With DFT (r2SCAN), we obtain for GeSi3C6 (space group Cm) (-2.4% biaxial strain in the (010) plane) a maximum distance from C to its first-shell neighbors of 1.666 Å and an out-of-plane strain normal to (010) of 1.448 %. Calculations on alpha-Nb2C (space group Pnma) (+1.5% biaxial strain in the (001) plane) with DFT (PBEsol) yield a maximum distance from C to its first-shell neighbors of 2.237 Å and an out-of-plane strain normal to (001) of -1.023 %. Calculations on HfZrCN (space group Cm) (+0.8% uniaxial strain along [100]) with DFT (LDA) yield a maximum distance from C to its first-shell neighbors of 2.288 Å and a mean transverse strain ε_trans of -0.185 %. With DFT (PBEsol), we obtain for Fe2C (space group Pnnm) (-1.5% biaxial strain in the (100) plane) a maximum distance from C to its first-shell neighbors of 1.918 Å and an out-of-plane strain normal to (100) of 1.621 %. With DFT (r2SCAN), we obtain for Ti3CN2 (space group Immm) (-2.4% biaxial strain in the (010) plane) a maximum distance from C to its first-shell neighbors of 2.155 Å and an out-of-plane strain normal to (010) of 1.147 %.